Calculated properties

bare Cu(111), HfCl4 adsorbed on a full inhibitor layer of hexanethiol (bound by HexSH → C6H13S* + ½ H2; 6.1 per nm²), 1.48 nm² cell by r2SCAN+rVV10 -> minimum Hf(molecule)–H(inhibitor) distance 2.91 angstrom, vertical distance of the precursor's Hf above the undisturbed layer's highest heavy atom 3.7 angstrom, net charge of the adsorbed molecule by Bader charge analysis -0.02 e